DFT results

[PET-OMat-S (machine-learned potential)] HfZr₃Ir₄Ni₄ (No. 8): transverse speed of sound in a polycrystal = 2.204 km/s, elastic Debye temperature = 292.9 K
[GGA-PBEsol] Co₂Pt₃ (No. 139): transverse speed of sound in a polycrystal = 2.641 km/s, elastic Debye temperature = 369.8 K
[PET-OMAD-S (machine-learned potential)] TaNb3P4 (Cm): transverse speed of sound in a polycrystal = 3.510 km/s, elastic Debye temperature = 471.6 K
[PET-OMAD-S (machine-learned potential)] Nb₂ZrVB₃ (No. 8): transverse speed of sound in a polycrystal = 4.072 km/s, elastic Debye temperature = 566.2 K
[GGA-PBEsol] HgIn₂PbCl₄ (No. 12) (remark: doubtful: it relaxed to a cell whose proportions differ from the given one's by over 8%): transverse speed of sound in a polycrystal = 1.196 km/s, elastic Debye temperature = 130.9 K
[PET-OMat-S (machine-learned potential)] Fe12Ga3Ge (Imm2): transverse speed of sound in a polycrystal = 2.732 km/s, elastic Debye temperature = 394.6 K
[SevenNet-0 (machine-learned potential)] La₃UAs₄ (No. 221): transverse speed of sound in a polycrystal = 2.027 km/s, elastic Debye temperature = 221.4 K
[PET-OMat-S (machine-learned potential)] AlGaS₂Se (No. 9): transverse speed of sound in a polycrystal = 2.455 km/s, elastic Debye temperature = 274.5 K
[r2SCAN meta-GGA] RhNiCu₂ (No. 12): transverse speed of sound in a polycrystal = 2.749 km/s, elastic Debye temperature = 402.8 K
[GGA-PBEsol] GaAlSSe2 (Cc): transverse speed of sound in a polycrystal = 2.316 km/s, elastic Debye temperature = 266.4 K
[EAM (force field)] PdCu₅Ag₃ (No. 44): transverse speed of sound in a polycrystal = 1.452 km/s, elastic Debye temperature = 202.4 K
[MACE-MPA-0 (machine-learned potential)] Ti₃NiAg₂Al₁₅ (No. 8): transverse speed of sound in a polycrystal = 2.838 km/s, elastic Debye temperature = 375.4 K
[PET-OMat-S (machine-learned potential)] CoRu5Ni6Cu3 (P31m): transverse speed of sound in a polycrystal = 3.100 km/s, elastic Debye temperature = 448.7 K
[PET-OMat-S (machine-learned potential)] AlGa7P4As4 (P-1): transverse speed of sound in a polycrystal = 1.667 km/s, elastic Debye temperature = 212.8 K
[MACE-MPA-0 (machine-learned potential)] Zr₄CoNi₃Bi₄ (No. 215): transverse speed of sound in a polycrystal = 2.411 km/s, elastic Debye temperature = 293.7 K
[rev-vdW-DF2] H₂HgNBr (No. 51): transverse speed of sound in a polycrystal = 1.280 km/s, elastic Debye temperature = 167.9 K
[GGA-PBEsol] Ca3MgC6 (Pm): transverse speed of sound in a polycrystal = 2.842 km/s, elastic Debye temperature = 383.4 K
[SevenNet-l3i5 (machine-learned potential)] Cd₈Te₃Se₄S (No. 8): transverse speed of sound in a polycrystal = 1.513 km/s, elastic Debye temperature = 160.2 K
[r2SCAN meta-GGA] Sc₃Ag₃Te₂Se₄ (No. 12): transverse speed of sound in a polycrystal = 1.865 km/s, elastic Debye temperature = 218.1 K
[EAM (force field)] Zr₈Cu₂FeNi (No. 89): transverse speed of sound in a polycrystal = 2.094 km/s, elastic Debye temperature = 268.4 K
[EAM (force field)] Cu₃AgAl₃ (No. 1): transverse speed of sound in a polycrystal = 2.374 km/s, elastic Debye temperature = 323.2 K
[SevenNet-0 (machine-learned potential)] Na₂SeS (No. 186): transverse speed of sound in a polycrystal = 1.853 km/s, elastic Debye temperature = 212.5 K
[MACE-MPA-0 (machine-learned potential)] Ti₃Co₂Ni (No. 15): transverse speed of sound in a polycrystal = 2.490 km/s, elastic Debye temperature = 351.2 K
[SevenNet-0 (machine-learned potential)] Sr₅CaSSe₃Te₂ (No. 8): transverse speed of sound in a polycrystal = 2.134 km/s, elastic Debye temperature = 222.2 K